Relaxed structures from a DFT study of these cases:
- an O vacancy with 2 N in place of 2 O beside it near the interface of orthorhombic Hf0.5Zr0.5O2(100) on amorphous SiO2
- an O vacancy near the interface of orthorhombic Hf0.5Zr0.5O2(100) on amorphous SiO2

They can include metastable forms and reference structures, such as a clean host or a free molecule. Learned potentials proposed many of the starting structures, and made any amorphous part.

A periodic cell (Hf25N2O171Si37Zr25, charge +6), relaxed in r2SCAN:
260
Lattice="11.3069 0 0 0.0483 11.343 0 0 0 25.8547" pbc="T T T"
O 6.729 0.995 0.143
O 2.82 5.968 0.08
O 4.948 7.616 0.109
O 11.183 10.232 0.091
O 0.303 6.705 0.224
O 7.259 8.795 0.176
O 9.301 1.774 0.261
O 2.453 10.87 0.334
O 4.863 4.008 0.395
Zr 9.121 4.02 0.836
Hf 1.063 4.888 0.797
Hf 3.533 9.188 0.84
Zr 2.463 1.776 0.865
Zr 4.635 5.799 1.112
Zr 11.265 8.505 1.124
Zr 6.82 10.619 1.208
Hf 5.949 2.69 1.311
Hf 8.21 7.317 1.26
Hf 10.466 0.533 1.434
O 4.283 1.515 1.781
O 10.932 3.632 1.784
O 6.571 6.118 1.783
O 1.849 8.426 1.814
O 8.787 10.665 1.758
O 2.072 3.345 2.411
O 7.716 3.261 2.392
O 5.317 10.082 2.39
O 0.944 0.998 2.495
O 8.895 5.523 2.495
O 9.862 7.841 2.467
O 4.191 7.895 2.528
O 3.32 5.54 2.607
O 6.566 0.936 2.767
O 0.74 6.085 2.849
O 10.984 10.153 2.796
O 7.46 8.632 2.879
O 5.341 3.875 3.04
O 9.818 1.589 3.117
O 3.021 10.696 3.159
Zr 2.46 7.279 3.45
Zr 0.303 2.786 3.524
Zr 7.056 5.062 3.537
Zr 4.612 0.47 3.563
Zr 9.166 9.584 3.638
Hf 3.465 4.02 3.924
Hf 10.314 6.209 3.851
Hf 5.618 8.576 3.853
Hf 7.991 1.804 3.972
Hf 1.251 10.803 4.003
O 5.838 6.524 4.401
O 3.539 1.942 4.524
O 10.334 4.163 4.468
O 1.287 8.679 4.452
O 8.354 11.133 4.681
O 9.683 8.013 4.969
O 0.517 1.242 5.089
O 7.352 3.542 5.054
O 2.784 5.784 5.067
O 8.478 5.823 5.116
O 5.171 10.331 5.062
O 1.698 3.503 5.181
O 3.972 8.095 5.178
O 6.273 1.266 5.351
O 7.136 8.866 5.556
O 10.932 10.259 5.621
O 4.709 4.221 5.697
O 0.161 6.333 5.655
O 2.508 11.067 5.776
O 9.2 2.031 5.851
Zr 4.636 6.32 6.137
Zr 2.365 1.746 6.222
Zr 9.157 4.12 6.189
Zr 0.203 8.346 6.161
Zr 6.961 10.883 6.24
Hf 8.22 7.428 6.448
Hf 10.376 0.61 6.523
Hf 3.742 9.681 6.535
Hf 5.931 2.894 6.587
Hf 1.467 5.047 6.551
O 6.496 6.176 6.993
O 1.984 8.604 7.103
O 4.212 1.72 7.211
O 10.986 3.907 7.191
O 8.832 10.857 7.413
O 7.715 3.478 7.731
O 3.205 5.628 7.658
O 4.345 7.955 7.735
O 9.96 8.175 7.658
O 5.509 10.229 7.716
O 0.682 0.952 7.804
O 2.083 3.319 7.845
O 8.917 5.76 7.758
O 6.614 1.157 7.983
O 0.797 6.327 8.245
O 7.449 8.367 8.195
O 5.361 3.929 8.413
O 3.172 10.803 8.402
Zr 7.008 5.333 8.805
Zr 2.58 7.454 8.767
Zr 4.799 0.674 8.909
Zr 0.257 2.992 8.903
O 9.771 1.808 9.006
Zr 8.856 9.623 9.034
Hf 10.289 6.456 9.101
Hf 3.546 4.102 9.226
Hf 5.626 8.664 9.206
Hf 7.751 2.131 9.363
Hf 1.449 10.939 9.357
O 5.67 6.593 9.637
O 1.317 8.905 9.578
O 10.444 4.45 9.902
O 3.578 2.003 9.976
O 10.742 10.466 10.008
O 2.773 5.854 10.185
O 9.704 8.147 10.195
O 8.262 0.041 10.35
O 1.713 3.613 10.393
O 7.277 3.878 10.39
O 8.46 6.058 10.36
O 3.886 8.193 10.372
O 5.163 10.455 10.414
O 0.643 1.417 10.455
O 7.308 9.129 10.516
O 6.133 1.517 10.572
Hf 10.04 0.894 10.898
O 0.152 6.674 11.032
O 4.64 4.379 11.11
O 2.285 11.032 11.198
Zr 0.241 8.701 11.308
Zr 4.394 6.516 11.437
O 8.867 2.39 11.465
Zr 2.401 1.81 11.592
Zr 9.052 4.447 11.582
Hf 1.322 5.153 11.6
Hf 8.299 7.688 11.684
Zr 6.596 10.891 11.672
O 6.382 6.779 12.048
Hf 6.037 3.151 12.077
O 1.805 8.612 12.36
O 10.903 4.138 12.49
O 9.829 8.812 12.665
Hf 3.331 9.853 12.672
O 10.805 0.097 12.767
O 2.663 6.139 12.773
O 3.567 0.858 13
O 6.296 1.287 13.048
O 8.873 6.17 13.014
O 7.178 8.909 13.026
N 1.984 3.383 13.104
O 4.54 8.014 13.122
O 7.399 4.256 13.189
O 5.274 10.503 13.307
Si 6.115 7.737 13.405
O 4.669 3.217 13.519
N 9.957 11.137 13.669
Si 0.474 3.782 13.841
O 8.998 0.529 13.887
Si 4.981 0.703 13.874
Si 7.826 5.558 14.171
Si 10.033 9.319 14.195
Si 3.283 3.522 14.285
O 0.77 5.328 14.362
Si 2.252 6.076 14.407
O 6.66 6.675 14.522
O 2.653 9.969 14.474
O 11.108 2.592 14.632
O 0.192 8.978 14.619
O 3.32 5.012 14.951
O 2.216 7.451 15.195
O 8.832 9.214 15.202
Si 1.692 8.981 15.314
O 4.918 0.896 15.459
O 2.935 2.47 15.458
O 8.596 5.2 15.518
O 0.224 0.26 15.905
Si 11.041 1.8 16.067
O 9.473 1.735 16.424
Si 4.138 1.986 16.447
O 5.067 3.302 16.654
O 9.655 7.325 16.68
Si 9.034 8.811 16.806
O 1.46 9.483 16.819
Si 9.391 5.743 16.873
O 10.744 4.886 17.01
O 0.602 2.627 17.133
Si 0.3 10.566 17.198
O 10.167 9.822 17.338
O 7.518 3.078 17.422
O 7.606 8.934 17.523
Si 8.735 2.122 17.826
O 3.651 1.443 17.882
Si 6.072 3.592 17.904
Si 11.136 3.704 18.081
O 6.129 5.149 18.348
O 8.648 5.529 18.256
O 0.488 0.121 18.505
O 8.248 0.773 18.542
O 9.834 2.949 18.692
Si 6.962 8.802 19.037
O 5.595 2.643 19.117
O 0.779 4.214 19.241
Si 7.38 5.765 19.216
O 5.347 8.871 19.183
Si 4.243 1.796 19.385
O 1.185 6.809 19.576
O 7.366 7.332 19.552
O 0.547 9.336 19.833
O 7.597 9.982 19.927
Si 8.379 0.018 19.969
Si 0.187 10.89 19.997
O 4.63 0.435 20.133
Si 1.17 5.354 20.29
O 9.947 11.032 20.32
O 3.288 2.63 20.404
Si 1.431 8.157 20.445
O 2.978 8.595 20.396
O 7.553 4.933 20.58
Si 4.568 8.643 20.603
O 2.642 5.101 20.882
O 0.963 0.325 21.122
O 7.87 1.031 21.096
O 5.092 4.342 21.205
O 5.11 7.293 21.32
Si 3.572 3.904 21.395
O 0.155 5.402 21.561
Si 4.637 0.026 21.706
O 4.952 9.79 21.682
Si 6.572 4.526 21.797
O 0.871 7.9 21.955
O 3.232 0.329 22.398
Si 7.175 1.563 22.417
Si 1.66 0.557 22.537
O 7.084 3.163 22.463
O 5.737 0.85 22.558
Si 0.357 6.546 22.689
O 6.477 5.701 22.913
Si 5.44 6.936 22.852
O 3.353 3.657 22.997
O 1.383 2.04 23.14
O 4.067 6.605 23.638
O 10.317 6.658 23.576
O 6.157 8.183 23.644
O 8.089 1.225 23.74
O 1.535 6.182 23.744
O 1.168 10.847 23.672
Si 2.514 2.783 24.051
Si 2.755 6.869 24.541
O 3.341 1.697 24.932
O 2.604 8.405 25.068
Si 5.895 8.647 25.132
Si 7.938 1.788 25.213
Si 10.155 6.368 25.155
Si 1.116 11.053 25.244
O 1.87 3.51 25.425
O 10.665 4.708 25.433
O 7.45 3.299 25.594
O 5.208 10.057 25.574
O 8.621 5.816 25.741
O 0.596 1.174 25.814
O 9.664 7.922 25.764

A periodic cell (Hf25N2O171Si37Zr25, charge +6), relaxed in r2SCAN:
260
Lattice="11.3069 0 0 0.0483 11.343 0 0 0 25.8547" pbc="T T T"
O 11.183 10.267 0.038
O 2.813 5.989 0.093
O 6.721 1.051 0.153
O 4.915 7.672 0.222
O 7.256 8.823 0.238
O 9.294 1.858 0.291
O 0.321 6.745 0.274
O 2.46 10.935 0.326
O 4.855 4.104 0.393
Zr 2.404 1.825 0.948
Zr 9.088 4.07 0.921
Hf 1.06 4.947 0.94
Zr 11.3 8.581 1.145
Hf 3.586 9.333 1.073
Zr 4.635 5.851 1.231
Zr 6.838 10.679 1.234
Hf 5.914 2.752 1.324
Hf 10.462 0.589 1.417
Hf 8.219 7.369 1.358
O 8.799 10.718 1.741
O 4.248 1.571 1.766
O 10.902 3.659 1.825
O 6.58 6.17 1.829
O 1.867 8.443 1.85
O 7.685 3.296 2.421
O 2.024 3.39 2.423
O 5.322 10.086 2.389
O 0.936 1.069 2.462
O 9.906 7.903 2.513
O 3.204 5.574 2.608
O 8.885 5.586 2.566
O 4.166 7.911 2.644
O 6.504 1.006 2.748
O 11.043 10.204 2.682
O 0.697 6.111 2.91
O 5.29 3.989 3.005
O 7.487 8.654 2.951
O 3.018 10.698 3.009
O 9.796 1.588 3.136
Zr 4.613 0.51 3.595
Zr 0.253 2.832 3.596
Zr 7.05 5.093 3.606
Zr 2.422 7.315 3.57
Zr 9.258 9.671 3.67
Hf 5.652 8.587 3.927
Hf 7.963 1.789 4.012
Hf 3.429 4.063 3.964
Hf 10.293 6.288 3.969
Hf 1.267 10.858 3.951
O 5.827 6.528 4.449
O 3.473 1.968 4.46
O 10.323 4.219 4.517
O 1.256 8.773 4.488
O 8.135 11.092 4.569
O 9.586 8.073 5.028
O 5.068 10.336 5.024
O 0.512 1.258 5.058
O 7.325 3.534 5.065
O 2.765 5.803 5.092
O 1.658 3.556 5.204
O 8.457 5.823 5.194
O 3.946 8.081 5.241
O 6.187 1.28 5.329
O 10.723 10.35 5.277
O 4.692 4.246 5.695
O 0.17 6.498 5.718
O 6.977 8.823 5.661
O 2.442 11.068 5.738
O 9.194 1.992 5.874
Zr 2.29 1.807 6.248
Zr 4.6 6.343 6.218
Zr 0.104 8.589 6.245
Zr 9.119 4.09 6.252
Zr 6.868 10.874 6.268
Hf 8.137 7.423 6.532
Hf 10.407 0.539 6.558
Hf 5.881 2.89 6.598
Hf 1.406 5.143 6.604
Hf 3.65 9.665 6.563
O 6.439 6.244 7.093
O 1.942 8.504 7.116
O 4.142 1.74 7.152
O 10.951 3.978 7.201
O 8.687 10.892 7.276
O 9.89 7.977 7.64
O 0.739 1.196 7.724
O 7.665 3.435 7.74
O 3.178 5.672 7.683
O 5.385 10.245 7.662
O 2.07 3.408 7.844
O 8.801 5.7 7.828
O 4.293 7.989 7.846
O 11.08 10.218 7.874
O 6.512 1.164 7.973
O 7.512 8.56 8.298
O 5.312 3.943 8.404
O 0.773 6.242 8.379
O 3.025 10.823 8.378
Zr 2.537 7.453 8.85
Zr 4.678 0.671 8.863
Zr 0.266 3.007 8.897
Zr 6.962 5.292 8.89
Zr 9.238 9.674 8.857
O 9.752 1.733 9.007
Hf 10.212 6.373 9.162
Hf 5.685 8.695 9.237
Hf 1.244 10.882 9.243
Hf 3.51 4.11 9.256
Hf 7.702 2.079 9.351
O 5.672 6.631 9.696
O 1.272 8.835 9.673
O 3.52 2.016 9.923
O 10.299 4.347 9.874
O 8.246 0.005 10.218
O 2.777 5.858 10.241
O 9.644 8.119 10.208
O 5.108 10.488 10.271
O 0.607 1.364 10.39
O 1.664 3.613 10.411
O 7.252 3.814 10.414
O 8.405 6.029 10.428
O 10.723 10.398 10.434
O 6.075 1.5 10.566
O 3.895 8.23 10.584
O 7.084 9.065 10.819
Hf 9.998 0.916 10.886
O 4.64 4.313 11.095
O 11.329 6.543 11.102
O 2.289 10.97 11.208
Zr 0.157 8.593 11.374
O 8.758 2.29 11.534
Zr 4.455 6.434 11.501
Zr 6.562 10.984 11.521
Zr 2.393 1.73 11.567
Zr 9.021 4.399 11.61
Hf 1.337 5.144 11.659
Hf 8.223 7.681 11.792
Hf 6.014 3.103 12.166
O 6.407 6.553 12.162
O 10.899 3.984 12.42
O 1.766 8.383 12.366
Hf 3.353 9.563 12.366
O 9.762 8.953 12.707
O 2.763 6.009 12.824
O 3.728 1.123 12.914
O 10.752 0.329 12.993
O 6.334 1.218 13.091
N 1.981 3.312 13.127
O 8.875 6.069 13.07
O 5.205 10.43 13.088
O 7.489 4.083 13.242
O 4.575 7.802 13.234
O 7.248 8.555 13.389
O 4.738 3.458 13.621
Si 6.119 7.444 13.575
Si 4.985 0.568 13.816
Si 0.459 3.742 13.792
N 10.168 0.004 13.997
O 0.715 5.356 14.163
Si 7.872 5.386 14.225
Si 10.054 9.447 14.22
O 2.717 9.905 14.23
Si 3.279 3.489 14.313
Si 2.228 6.036 14.41
O 0.217 9.007 14.58
O 11.053 2.66 14.691
O 6.589 6.314 14.659
O 3.12 4.915 15.112
O 2.193 7.432 15.159
Si 1.773 9 15.16
O 8.904 9.382 15.289
O 4.925 0.743 15.414
O 2.986 2.358 15.437
O 8.714 5.079 15.551
O 0.249 0.279 15.858
Si 11.021 1.817 16.078
Si 4.194 1.87 16.404
O 9.478 1.669 16.483
O 5.129 3.186 16.62
O 9.635 7.324 16.632
O 1.615 9.555 16.673
Si 9.115 8.841 16.831
Si 9.437 5.736 16.875
O 10.816 4.93 17.091
Si 0.422 10.544 17.145
O 0.599 2.612 17.157
O 10.328 9.759 17.383
O 7.553 3.074 17.456
O 7.713 8.994 17.603
O 3.71 1.377 17.871
Si 8.75 2.106 17.869
Si 6.085 3.56 17.88
Si 11.162 3.702 18.116
O 6.134 5.125 18.315
O 8.667 5.549 18.255
O 0.64 0.111 18.446
O 8.234 0.775 18.605
O 9.853 2.946 18.719
O 5.602 2.652 19.125
Si 7.029 8.829 19.088
Si 7.375 5.756 19.184
O 0.791 4.183 19.303
O 5.413 8.948 19.253
Si 4.258 1.79 19.371
O 7.346 7.32 19.547
O 1.191 6.809 19.591
O 0.647 9.362 19.81
Si 0.299 10.922 19.944
Si 8.458 0.013 20.013
O 7.701 9.957 20.027
O 4.644 0.449 20.165
Si 1.181 5.356 20.312
O 10.058 11.072 20.256
O 3.296 2.641 20.384
O 3.027 8.551 20.429
Si 1.466 8.156 20.452
O 7.543 4.953 20.569
Si 4.613 8.68 20.65
O 2.668 5.125 20.879
O 1.067 0.35 21.088
O 8 1.006 21.176
O 5.101 4.332 21.24
Si 3.575 3.907 21.388
O 5.17 7.338 21.377
O 0.189 5.423 21.602
Si 4.671 0.075 21.742
Si 6.588 4.54 21.802
O 4.925 9.828 21.752
O 0.847 7.941 21.946
Si 7.246 1.585 22.444
O 7.138 3.184 22.448
O 3.285 0.451 22.453
Si 1.695 0.601 22.535
O 5.804 0.877 22.561
Si 0.364 6.59 22.714
O 6.494 5.71 22.929
Si 5.477 6.964 22.915
O 3.301 3.698 22.99
O 1.36 2.068 23.158
O 10.332 6.682 23.613
O 1.565 6.28 23.749
O 4.087 6.656 23.682
O 6.173 8.19 23.74
O 1.217 10.873 23.652
O 8.127 1.282 23.788
Si 2.464 2.852 24.071
Si 2.774 6.932 24.588
O 3.346 1.808 24.958
Si 10.165 6.397 25.197
O 2.605 8.44 25.182
Si 5.872 8.672 25.223
Si 1.126 11.088 25.229
Si 7.931 1.859 25.251
O 1.827 3.571 25.451
O 10.678 4.758 25.508
O 7.43 3.366 25.623
O 5.2 10.098 25.623
O 0.595 1.216 25.777
O 8.636 5.859 25.798
O 9.682 7.948 25.811

A periodic cell (Hf25N2O171Si37Zr25, charge +5, net moment 1 μB), relaxed in r2SCAN:
260
Lattice="11.3069 0 0 0.0483 11.343 0 0 0 25.8547" pbc="T T T"
O 6.713 1.015 0.148
O 2.829 5.971 0.088
O 4.954 7.616 0.134
O 11.188 10.225 0.138
O 0.314 6.727 0.232
O 7.258 8.819 0.173
O 9.292 1.792 0.288
O 4.86 4.034 0.382
O 2.454 10.877 0.36
Hf 1.066 4.906 0.82
Zr 2.435 1.789 0.898
Zr 9.112 4.045 0.862
Hf 3.533 9.192 0.853
Zr 4.622 5.798 1.159
Zr 11.251 8.5 1.175
Zr 6.787 10.638 1.219
Hf 5.929 2.712 1.317
Hf 8.19 7.334 1.257
Hf 10.445 0.539 1.468
O 4.26 1.551 1.795
O 10.921 3.671 1.805
O 6.565 6.139 1.785
O 1.843 8.462 1.826
O 8.759 10.684 1.759
O 7.683 3.289 2.4
O 2.044 3.364 2.42
O 5.262 10.106 2.382
O 0.914 1.018 2.526
O 8.879 5.546 2.508
O 9.812 7.866 2.486
O 3.243 5.565 2.606
O 4.169 7.905 2.552
O 6.535 0.962 2.768
O 0.702 6.161 2.856
O 7.409 8.664 2.863
O 10.938 10.182 2.862
O 5.302 3.955 3.012
O 9.791 1.628 3.121
O 2.977 10.742 3.206
Zr 2.431 7.315 3.481
Zr 4.573 0.502 3.589
Zr 0.276 2.807 3.554
Zr 7.039 5.096 3.552
Zr 9.097 9.6 3.65
Hf 3.436 4.059 3.943
Hf 10.289 6.253 3.88
Hf 5.589 8.605 3.872
Hf 7.965 1.833 3.982
Hf 1.21 10.841 4.074
O 5.816 6.556 4.407
O 3.519 1.993 4.524
O 10.312 4.201 4.474
O 1.26 8.716 4.485
O 8.304 11.163 4.648
O 9.674 8.072 4.994
O 0.48 1.286 5.13
O 7.334 3.579 5.054
O 2.762 5.825 5.079
O 8.461 5.867 5.13
O 5.154 10.357 5.062
O 1.677 3.548 5.19
O 3.959 8.125 5.215
O 6.239 1.309 5.344
O 7.123 8.889 5.555
O 4.689 4.264 5.694
O 0.138 6.368 5.664
O 10.98 10.324 5.782
O 2.519 11.117 5.8
O 9.173 2.053 5.857
Zr 9.151 4.155 6.206
Zr 4.616 6.352 6.167
Zr 0.19 8.391 6.215
Zr 6.944 10.925 6.239
Zr 2.335 1.793 6.25
Hf 8.2 7.458 6.47
Hf 5.911 2.933 6.595
Hf 1.441 5.092 6.573
Hf 3.739 9.722 6.567
Hf 10.345 0.688 6.663
O 6.476 6.212 7.001
O 1.977 8.662 7.137
O 4.186 1.771 7.222
O 10.981 3.931 7.187
O 8.775 10.837 7.353
O 7.698 3.536 7.718
O 3.187 5.677 7.669
O 9.923 8.189 7.675
O 5.525 10.263 7.717
O 0.786 1.019 7.801
O 8.906 5.795 7.77
O 4.326 8.011 7.801
O 2.062 3.379 7.862
O 6.593 1.227 7.961
O 0.782 6.407 8.234
O 7.411 8.361 8.242
O 5.338 3.987 8.408
O 3.2 10.814 8.418
O 9.801 1.767 8.785
Zr 6.989 5.383 8.826
Zr 2.563 7.497 8.807
Zr 4.809 0.711 8.916
Zr 0.245 2.996 8.919
Zr 8.827 9.632 9.024
Hf 10.278 6.522 9.129
Hf 3.527 4.129 9.239
Hf 7.813 2.172 9.311
Hf 5.621 8.724 9.268
Hf 1.455 10.953 9.335
O 1.313 8.918 9.627
O 5.646 6.644 9.666
O 10.713 10.509 9.751
O 10.448 4.495 9.864
O 3.581 2.014 10
O 8.209 0.096 10.091
O 2.756 5.888 10.195
O 9.709 8.213 10.243
O 1.703 3.615 10.417
O 7.265 3.906 10.387
O 8.465 6.092 10.352
O 5.222 10.535 10.39
O 0.612 1.395 10.459
O 3.905 8.274 10.498
O 6.184 1.57 10.586
O 7.311 9.158 10.632
Hf 10.015 0.753 10.895
O 0.148 6.693 11.039
O 4.615 4.391 11.086
O 8.99 2.41 11.218
O 2.295 10.996 11.179
Zr 0.247 8.749 11.381
Zr 9.053 4.449 11.525
Zr 4.397 6.505 11.469
Zr 2.376 1.782 11.605
Hf 1.297 5.168 11.613
Zr 6.708 11.069 11.63
Hf 8.288 7.67 11.755
Hf 5.994 3.181 12.081
O 6.378 6.622 12.084
O 1.847 8.53 12.346
O 10.896 4.085 12.441
Hf 3.416 9.751 12.546
O 11.083 11.074 12.521
O 8.874 0.003 12.66
O 2.676 6.079 12.797
O 9.887 8.552 12.77
O 3.603 0.852 12.968
O 8.851 6.05 13.01
O 6.263 1.328 13.064
N 1.963 3.335 13.126
O 7.466 4.088 13.191
O 4.577 7.897 13.189
O 7.254 8.632 13.246
O 5.354 10.464 13.204
N 9.999 10.954 13.318
O 4.651 3.329 13.526
Si 6.131 7.518 13.49
Si 4.989 0.619 13.848
Si 0.439 3.749 13.809
Si 7.855 5.392 14.176
Si 10.044 9.34 14.185
Si 3.255 3.505 14.306
O 0.714 5.322 14.285
Si 2.206 6.052 14.413
O 2.755 9.909 14.372
O 11.05 2.578 14.612
O 6.601 6.385 14.572
O 0.227 9.09 14.619
O 3.204 4.967 15.036
O 2.165 7.44 15.171
Si 1.743 9.009 15.251
O 8.894 9.378 15.256
O 4.926 0.817 15.437
O 2.954 2.402 15.448
O 8.68 5.093 15.508
O 0.257 0.26 15.917
Si 11.021 1.776 16.043
O 9.461 1.681 16.426
Si 4.161 1.92 16.425
O 5.085 3.241 16.632
O 9.621 7.326 16.584
Si 9.416 5.743 16.842
Si 9.094 8.844 16.808
O 1.575 9.521 16.768
O 10.794 4.939 17.046
O 0.579 2.635 17.095
Si 0.386 10.556 17.189
O 7.524 3.059 17.419
O 10.283 9.761 17.395
O 7.677 8.963 17.555
Si 8.74 2.103 17.821
O 3.68 1.397 17.875
Si 6.073 3.566 17.885
Si 11.147 3.708 18.069
O 8.647 5.545 18.216
O 6.127 5.128 18.317
O 0.588 0.097 18.511
O 8.243 0.772 18.567
O 9.837 2.955 18.668
O 5.596 2.635 19.113
Si 7.006 8.806 19.051
Si 7.378 5.753 19.181
O 5.389 8.896 19.198
O 0.782 4.184 19.255
Si 4.25 1.777 19.379
O 7.363 7.315 19.541
O 1.201 6.788 19.583
O 0.566 9.315 19.852
Si 8.416 0.01 19.986
O 7.651 9.962 19.97
Si 0.239 10.878 19.993
O 4.637 0.428 20.149
Si 1.173 5.332 20.297
O 9.998 11.055 20.291
O 3.292 2.614 20.396
Si 1.459 8.137 20.449
O 3.006 8.58 20.378
O 7.548 4.916 20.545
Si 4.594 8.648 20.605
O 2.644 5.078 20.892
O 0.998 0.294 21.144
O 7.918 1.005 21.132
O 5.093 4.323 21.21
O 5.129 7.296 21.323
Si 3.575 3.88 21.401
O 0.162 5.396 21.572
Si 4.647 0.026 21.725
O 4.955 9.789 21.699
Si 6.581 4.518 21.778
O 0.914 7.882 21.964
O 3.249 0.331 22.434
Si 7.198 1.56 22.43
O 7.107 3.161 22.445
Si 1.673 0.544 22.568
O 5.757 0.851 22.562
Si 0.377 6.538 22.703
O 6.497 5.697 22.891
Si 5.452 6.928 22.856
O 3.353 3.633 23.002
O 1.381 2.029 23.158
O 4.081 6.591 23.639
O 10.337 6.67 23.587
O 6.162 8.17 23.659
O 1.173 10.842 23.707
O 8.097 1.24 23.765
O 1.552 6.169 23.756
Si 2.506 2.781 24.073
Si 2.772 6.865 24.549
O 3.328 1.704 24.963
O 2.628 8.404 25.066
Si 5.89 8.647 25.143
Si 7.934 1.806 25.238
Si 10.162 6.385 25.169
Si 1.111 11.05 25.28
O 1.853 3.52 25.437
O 10.664 4.73 25.453
O 7.446 3.318 25.604
O 5.198 10.059 25.569
O 8.618 5.833 25.744
O 0.579 1.172 25.838
O 9.668 7.933 25.778
